First-principles data

* alpha-alumina (space group R-3c, rhombohedral), copper in an interstitial position paired with nitrogen incorporated on the oxygen sublattice (Cu_i–N_O), charge +2, spin 1, about C1 symmetry, nucleus: O with 1 Cu at 1.93 Å and 4 Al at 1.93 to 2.09 Å, 1.93 Å from the atom with the most spin, mean of 2 alike: r2SCAN on HSE06 geometries (remark: in a test radical the isotropic part was over 25% off the all-electron value) isotropic ¹⁷O HFCC -25.9 MHz, uniaxial hyperfine constant b of the oxygen-17 nucleus (A∥ = a + 2b) -13.4 MHz
* m-hafnium oxide, osmium incorporated on the hafnium sublattice (OsHf), charge -1, spin 1/2, about C1 symmetry, nucleus: O with 3 Hf at 2.12 to 2.26 Å and 1 Os at 2.18 Å, 2.18 Å from the atom with the most spin: r2SCAN on HSE06 geometries (remark: in a test radical the isotropic part was over 25% off the all-electron value) isotropic ¹⁷O HFCC -12.1 MHz, uniaxial hyperfine constant b of the oxygen-17 nucleus (A∥ = a + 2b) -3.97 MHz